Calculated properties

crystal & symmetry & case & theory & remark & result \\
\hline
InGa$_{5}$Se$_{5}$S & Cm, #8 & 2D slab, layer count 2 & r2SCAN+D3(BJ) & - & cleavage energy 0.28 J/m2 \\
W$_{3}$SeS$_{5}$ & Cm, #8 & - & MACE-MPA-0+D3(BJ) (machine-learned potential) & - & shear modulus (Hill average) 45.00 GPa; Young's modulus (Hill average) 110.0 GPa; energy of mixing from WS2 and WSe2 in the R3m structure 7.926 meV/atom; Poisson's ratio (Hill average) 0.222 \\
Li$_{2}$SrAsH & Cmcm, #63 & neutral strontium vacancy (V$_\text{Sr}$), 40-atom cell, μ$_{i}$ = μ$_{i}$(pure element) & PBEsol+D3(BJ) & doubtful: it includes the strain energy of another functional's geometry & formation energy 4.09 eV \\
CsNa$_{2}$H$_{2}$F & Immm, #71 & - & DFT-PBEsol & - & calculated smallest direct gap 3.103 eV \\
Ti$_{4}$IrRh & P4/mmm, #123 & neutral rhodium antisite on the iridium site (Rh$_\text{Ir}$), 24-site supercell & DFT-r2SCAN & - & density of states within about 0.4 eV of the Fermi level 0.535 states/eV per atom \\
RbNa$_{2}$P & Pmmn, #59 & - & PET-MAD-S 1.6 (machine-learned potential) & - & formation energy -0.40 eV/atom \\
Hg2Zn2S3Se & Cm & (010) surface, 4.0 Å film & DFT-HSE06 & - & electron affinity 3.52 eV \\
tungsten titanium molybdenum sulfide WTiMo₂S₈ & Pmm2, orthorhombic & point defect Sc_Mo (site 2 of 2), 1 out of 4 & r2SCAN+D3(BJ)-ATM & - & substitution energy -0.72 eV \\
Y$_{4}$ZnC$_{2}$Bi & P$\bar{6}$m2, #187 & (11$\bar{2}$0)-oriented surface, slab thickness = 9.1 Å & DFT-HSE06 & - & density of states within about 0.2 eV of the Fermi level 0.168 states/eV per atom \\
Ta$_{2}$NbMo$_{13}$ & P4/mmm, #123 & - & MACE-MPA-0 (machine-learned potential) & - & volume 16.1 Å³/atom \\
LiSrZnF6 & P312 & - & DFT-r2SCAN & - & density of states within about 0.2 eV of the Fermi level 1.034 states/eV per atom \\
Ta$_{2}$WMo$_{2}$ & Fmm2, #42 & (0 1 0)-oriented surface, slab thickness = 6.8 Å & optB88-vdW & doubtful: it includes the strain energy of another functional's geometry & surface energy 2.96 J/m2 \\
PdCuSn & I4/mmm & - & r2SCAN+SOC & - & density of states within about 0.2 eV of the Fermi level 0.351 states/eV per atom \\
Cu$_{2}$SiSSe$_{2}$ & Cmc2$_{1}$, #36 & (1 0 0)-oriented surface, slab thickness = 11.4 Å & GW (G₀W₀@r2SCAN) & - & calculated band gap 2.48 eV \\
AgCu$_{2}$SnSe$_{4}$ & I$\bar{4}$2m, #121 & neutral selenium vacancy (V$_\text{Se}$), 32-site supercell & DFT-r2SCAN & - & mean outward shift of the defect site's first shell of neighbours 0.345 Å; largest shift of a host atom 0.681 Å \\
H$_{2}$MnAsO$_{5}$ & C2/c, #15 & neutral arsenic vacancy (V$_\text{As}$), 36-site supercell & PBEsol+SOC & not the ground state & net spin moment of the cell 10.99 μB; largest spin moment on one atom 3.008 μB; largest orbital moment on one atom, in size 0.033 μB \\
6H-zinc(II) sulfide & P6$_{3}$mc, #186 & tantalum-on-zinc substitution (Ta$_\text{Zn}$) (site 3 of 3), 1 of 18 replaced & rSCAN & doubtful: the moment doesn't fit the electron count, so bands are partly filled on this k-mesh & net spin moment of the cell 1.5 μB; largest spin moment on one atom 0.916 μB \\
Ti3Cu3O & Fd-3m & In substituting for Cu (12-fold site), 1 in 12 & DFT-r2SCAN & - & lattice constant a 11.26 Å; mean distance from the doped site to its 12 nearest neighbours 2.732 Å; change in volume per atom 2.769 % \\
Mg$_{4}$MnSTe$_{4}$ & I$\bar{4}$, #82 & - & PET-OMat-S+D3(BJ) (machine-learned potential) & - & formation energy -0.79 eV/atom \\
Ru$_{5}$Ni$_{3}$ & P$\bar{6}$m2, #187 & (11$\bar{2}$0)-oriented surface, slab thickness = 6.6 Å & r2SCAN+rVV10 & - & work function 4.58 eV \\
ordered Cd$_{0.8}$Zn$_{0.2}$S$_{0.2}$Te$_{0.8}$ & Imm2, #44 & - & Stillinger-Weber (force field) & - & shear modulus (Hill average) 22.29 GPa; Young's modulus (Hill average) 57.84 GPa; Poisson's ratio (Hill average) 0.297; longitudinal speed of sound in a polycrystal 3.685 km/s; transverse speed of sound in a polycrystal 1.980 km/s; elastic Debye temperature 209.8 K \\
K$_{2}$NaInSb$_{2}$ & Cmce, #64 & - & DD-RSH-CAM & - & calculated widest gap near the Fermi level 1.310 eV; calculated gap between filled and empty levels 1.310 eV \\
ordered MgGeP$_{0.5}$Sb$_{0.5}$As & C2, #5 & - & DFT-PBEsol & - & longitudinal speed of sound in a polycrystal 4.615 km/s; transverse speed of sound in a polycrystal 2.395 km/s; elastic Debye temperature 271.6 K \\
AuAgCuIn$_{3}$ & C2/m, #12 & neutral gold antisite on the silver site (Au$_\text{Ag}$), 36-site supercell & DFT-PBEsol & - & density of states within about 0.4 eV of the Fermi level 0.338 states/eV per atom \\